Simulation summary

(123)-oriented tetragonal ordered Ge$_{0.5}$Si$_{0.5}$O$_{2}$ surface (No. 82) by r²SCAN (remark: may be polar) -> surface energy 1.73 J/m2